Calculated properties

Within rev-vdW-DF2, the surface reaction Mo(CH2CHCH2)(CO)_ads → Mo(CH2CHCH2)_ads + CO_ads over Mo(321) (remark: this method puts whole depositions too far uphill) is found to have a reaction energy (each species adsorbed separately) of 0.36 eV.